DFT results

When Pb/Ta co-substituted rutile TiO2 (1 Pb and 2 Ta per 16 f.u., each replacing one Ti) (most stable of the configurations tested, unstressed P1 structure, axes as in ideal rutile with a ≤ b) is calculated with PBEsol (remark: not checked against measurements; the rutile cell can't hold a distortion that may lower it; undoped rutile TiO2 comes out much too soft; includes local shifts around the defects), the average polar shift of Ti in the a direction is 0.017 Å, the mean polar off-centring of titanium along the b axis is 0.026 Å and the mean Ti polar displacement ⟨u_c⟩ is 0.012 Å.

When a rutile cell of 16 TiO2 formula units with substitution of 1 Ga for Ti and 1 Cl for O (most stable configuration found, cell and ions fully relaxed, Cm symmetry, ideal rutile axes (a ≤ b)) is calculated with PBEsol (remark: not checked against measurements; the rutile cell can't hold a distortion that may lower it; undoped rutile TiO2 comes out much too soft; includes local shifts around the defects), the average polar shift of Ti in the a direction is 0.080 Å, the mean polar off-centring of titanium along the b axis is 0.080 Å and the mean Ti polar displacement ⟨u_c⟩ is 0.017 Å.

When (La, Na) co-doped Ruddlesden-Popper Sr4Ti3O10 (2 La and 2 Na on Sr sites per 2 formula units) (lowest arrangement found, stress-free, space group Pc, the ideal Ruddlesden-Popper cell's axes a ≤ b) is calculated with LDA (remark: not checked against measurements; the Ruddlesden-Popper cell can't hold tilts that may lower it; its symmetry isn't settled; includes local shifts around the defects), the average polar shift of Ti in the a direction is 0.002 Å, the mean polar off-centring of titanium along the b axis is 0.002 Å and the mean Ti polar displacement ⟨u_c⟩ is 0.036 Å.

We ran r2SCAN+rVV10 on perovskite SrTiO3 with 4 Ba for Sr and 4 Zr for Ti in 8 formula units (one quasi-random cell, stress-free, space group P1, pseudocubic axes a ≤ b ≤ c) (remark: not checked against measurements; omits the quantum motion that keeps real SrTiO3 non-polar; includes local shifts around the defects) and found that its average polar shift of Ti in the a direction is 0.063 Å, its mean polar off-centring of titanium along the b axis is 0.069 Å and its mean Ti polar displacement ⟨u_c⟩ is 0.116 Å.

We ran LDA on Ta/Li co-substituted anatase TiO2 with 3 Ta and 1 Li on the Ti sublattice per 16 f.u. (Pmm2 symmetry, lowest in energy of the configurations tested, relaxed at zero stress, axes as in ideal anatase (a ≤ b)) (remark: not checked against measurements; includes local shifts around the defects) and found that its average polar shift of Ti in the a direction is 0.000 Å, its mean polar off-centring of titanium along the b axis is 0.000 Å, its mean Ti polar displacement ⟨u_c⟩ is 0.037 Å and its P_ionic from formal oxidation states is 2.4 μC/cm².

When anatase TiO2 with 2 La for Ti and 1 W for Ti in 8 formula units (lowest arrangement found, stress-free, space group P1, the ideal anatase cell's axes a ≤ b) is calculated with LDA (remark: not checked against measurements; the anatase cell is probably only metastable; the anatase cell is partly reconstructed; includes local shifts around the defects), the average polar shift of Ti in the a direction is 0.001 Å, the mean polar off-centring of titanium along the b axis is 0.001 Å, the mean Ti polar displacement ⟨u_c⟩ is 0.003 Å and the P_ionic from formal oxidation states is 3.3 μC/cm².

We ran LDA on Ti-site co-substituted CaTiO3 perovskite (1 Mg + 2 Nb, 8-f.u. cell) (most stable configuration found, fully relaxed, P1 symmetry, pseudocubic a ≤ b ≤ c) (remark: not checked against measurements; includes local shifts around the defects) and found that its average polar shift of Ti in the a direction is 0.007 Å, its mean polar off-centring of titanium along the b axis is 0.001 Å and its mean Ti polar displacement ⟨u_c⟩ is 0.037 Å.

We ran PBEsol on CaTiO3 (perovskite, 8 f.u. cell, 1 Na in place of Ca, 1 Nb in place of Ti) (space group P1, single quasi-random configuration, relaxed stress-free cell, referred to pseudocubic axes a ≤ b ≤ c) (remark: not checked against measurements; the perovskite cell's tilts and polarity may come from its cation order; includes local shifts around the defects) and found that its average polar shift of Ti in the a direction is 0.020 Å, its mean polar off-centring of titanium along the b axis is 0.017 Å and its mean Ti polar displacement ⟨u_c⟩ is 0.080 Å.

We ran PBEsol on Ti-site co-substituted BaTiO3 perovskite (1 Ga + 1 Ta, 8-f.u. cell) (most stable configuration found, fully relaxed, monoclinic Cm, pseudocubic a ≤ b ≤ c) (remark: not checked against measurements; includes local shifts around the defects) and found that its average polar shift of Ti in the a direction is 0.060 Å, its mean polar off-centring of titanium along the b axis is 0.060 Å and its mean Ti polar displacement ⟨u_c⟩ is 0.117 Å.

When anatase TiO2:In,H (1 In replacing Ti, 1 interstitial H, 16-formula-unit cell) (most favorable arrangement found, cell and ions relaxed, space group Pm, axes referred to ideal anatase, a ≤ b) is calculated with r2SCAN+rVV10 (remark: not checked against measurements; includes local shifts around the defects), the average polar shift of Ti in the a direction is 0.015 Å, the mean polar off-centring of titanium along the b axis is 0.000 Å and the mean Ti polar displacement ⟨u_c⟩ is 0.001 Å.

When Sc/P co-substituted rutile TiO2 (1 Sc and 1 P per 16 f.u., each replacing one Ti) (most stable configuration found, relaxed to zero stress, Fmm2, undistorted rutile cell axes a ≤ b) is calculated with r2SCAN+rVV10 (remark: not checked against measurements; functionals disagree on whether it's polar; undoped rutile TiO2 comes out much too soft; includes local shifts around the defects), the average polar shift of Ti in the a direction is 0.012 Å, the mean polar off-centring of titanium along the b axis is 0.012 Å and the mean Ti polar displacement ⟨u_c⟩ is 0.000 Å.

We ran r2SCAN+rVV10 on Sb/Li co-substituted rutile TiO2 (3 Sb and 1 Li per 16 f.u., each replacing one Ti) (most stable of the configurations tested, unstressed C2 structure, axes as in ideal rutile with a ≤ b) (remark: not checked against measurements; the rutile cell can't hold a distortion that may lower it; undoped rutile TiO2 comes out much too soft; includes local shifts around the defects) and found that its average polar shift of Ti in the a direction is 0.000 Å, its mean polar off-centring of titanium along the b axis is 0.000 Å, its mean Ti polar displacement ⟨u_c⟩ is 0.004 Å and its P_ionic from formal oxidation states is 0.5 μC/cm².